Simulation summary

Formula; Space group; Theory; Result
AgLa₂Si; #225; r2SCAN; volume 26.6 Å³ per atom
Cu₃HfS₄; #121; r2SCAN; volume 19.3 Å³ per atom
NaAg4Cl5; I4/mmm; HSE06; theoretical direct band gap 3.928 eV
O₆PtSrW; #149; PBEsol; "hole eff. mass (directional harmonic avg.) 1.567 m_0; isotropic shear modulus μ (Hill approximation) 38.72 GPa; E_Hill 103.0 GPa; C11 193.8 GPa; C12 108.4 GPa"